Computed values

## SiO2/Si(001) structure after nitridation, Si dangling bond (backed by three O) with added Cl (charge 0; 5.7 Å into the amorphous SiO2 from the interface; nearest its centre are Cl at 1.0 Å, Si at 1.0 Å and O at 2.1 Å) in a stack
PBEsol on HSE06 geometries results
remark: atoms' shifts narrowly missed their lab check; one small model of the interface
initial-state Si 2p binding-energy shift caused by the defect (one atom 3.8 Å from the defect's centre): -0.10 eV
initial-state O 1s binding-energy shift caused by the defect (one atom 3.8 Å from the defect's centre): 0.03 eV
initial-state O 1s binding-energy shift caused by the defect (one atom 4.1 Å from the defect's centre): 0.07 eV